Calculated properties

We ran r2SCAN+U on the (111) surface of barium nickel tungstate (space group Fm3̄m, cubic) (remark: with the H2O split) and found that its H₂O adsorption energy at a metal or metalloid cation site is -1.62 eV.